## fluorine substituted for one ruthenium atom 0.2 Å beneath the CsCl-type RuSi(110) surface terminated by both ruthenium and silicon, structural relaxation displaces fluorine from the site
rev-vdW-DF2 results
remark: this method missed its lab check on pure metals
substitution energy (F taken from gaseous HF minus ½ H2, Ru returned to solid Ru): 0.53 eV
segregation energy (from the like site 4.2 Å deep, negative if this site is favored): -3.41 eV

## single P-for-Ta substitution 1.2 Å under the terminating Si plane of TaSi₂(101̄2), P relaxes off the site
BEEF-vdW on rescaled rev-vdW-DF2 geometries results
remark: the same calculation in rev-vdW-DF2 missed its lab check on pure metals; metastable, as the impurity lies lower away from the site
substitution energy (P taken from gaseous PH3 minus 3/2 H2, Ta returned to solid Ta): 2.18 eV

## one nitrogen atom incorporated on the ruthenium sublattice of RuAl at 4.2 Å below the Al/Ru-terminated (110) face, N relaxes off the site
rev-vdW-DF2 results
remark: this method missed its lab check on pure metals
substitution energy (N taken from gaseous NH3 minus 3/2 H2, Ru returned to solid Ru): 2.60 eV

## substitutional B atom in the top layer of Mo(100)
rev-vdW-DF2 results
remark: this method missed its lab check on pure metals; run without spin, though it may be magnetic
substitution energy (B taken from gaseous BH3 minus 3/2 H2, Mo returned to solid Mo): -1.58 eV
segregation energy (from the like site 4.6 Å deep, negative if this site is favored): -2.79 eV

## P-doped stepped Ru(101̄5) (one dopant atom on the Ru site 2.3 Å below the surface)
RPBE on rescaled rev-vdW-DF2 geometries results
remark: the same calculation in rev-vdW-DF2 missed its lab check on pure metals
substitution energy (P taken from gaseous PH3 minus 3/2 H2, Ru returned to solid Ru): 0.07 eV
segregation energy (from the like site 3.9 Å deep, negative if this site is favored): -0.59 eV

## substitutional Rh on one Al site 4.7 Å below the Al-terminated θ-CuAl₂(001) surface
rev-vdW-DF2 results
remark: this method missed its lab check on pure metals
substitution energy (Rh taken from solid Rh, Al returned to solid Al): -0.84 eV

## Pd-substituted C54-TiSi₂(111) (Si-terminated, one Si → Pd, site depth 4.4 Å), axes a < b < c
rev-vdW-DF2 results
remark: this method missed its lab check on pure metals; the clean surface is partly reconstructed
substitution energy (Pd taken from solid Pd, Si returned to solid Si): 0.70 eV

## Zn_Ir in the first atomic plane of stepped Ir(211)
BEEF-vdW on rescaled rev-vdW-DF2 geometries results
remark: the same calculation in rev-vdW-DF2 missed its lab check on pure metals
substitution energy (Zn taken from solid Zn, Ir returned to solid Ir): -1.29 eV
segregation energy (from the like site 4.6 Å deep, negative if this site is favored): -1.37 eV

## Sb in place of one Si atom 0.3 Å below the Ni/Si-terminated NiSi(111) surface, axes b < a < c
rev-vdW-DF2 results
remark: this method missed its lab check on pure metals
substitution energy (Sb taken from gaseous SbH3 minus 3/2 H2, Si returned to solid Si): -1.80 eV
segregation energy (from the like site 4.9 Å deep, negative if this site is favored): -1.78 eV

## Sn_Co in CoSi₂(110) (Co/Si-terminated, site depth 3.8 Å)
r2SCAN+rVV10 on rescaled rev-vdW-DF2 geometries results
remark: the same calculation in rev-vdW-DF2 missed its lab check on pure metals
substitution energy (Sn taken from solid α-Sn, Co returned to ferromagnetic solid Co): 3.88 eV

## single Ni-for-Rh substitution 0.5 Å deep in Si-terminated RhSi(011) (MnP prototype), axes b < a < c
r2SCAN+rVV10 on rescaled rev-vdW-DF2 geometries results
remark: the same calculation in rev-vdW-DF2 missed its lab check on pure metals
substitution energy (Ni taken from ferromagnetic solid Ni, Rh returned to solid Rh): 0.56 eV
segregation energy (from the like site 3.3 Å deep, negative if this site is favored): -0.15 eV

## Hf in place of one Ni atom in the top plane of the Ni-terminated δ-Ni2Si(100) surface, axes b < a < c
r2SCAN+rVV10 on rescaled rev-vdW-DF2 geometries results
remark: the same calculation in rev-vdW-DF2 missed its lab check on pure metals; the clean slab may be magnetic
substitution energy (Hf taken from solid Hf, Ni returned to ferromagnetic solid Ni): 0.13 eV